Simulation summary

V$_3$Zn$_4$ (P6/mmm, no. 191) | HSE06 | electronic DOS in a window of about ±0.2 eV centered on the Fermi energy 0.529 states/eV per atom
Ge$_5$Sn$_3$ (P-4m2, no. 115) | HLE17 | electronic DOS in a window of about ±0.2 eV centered on the Fermi energy 0.070 states/eV per atom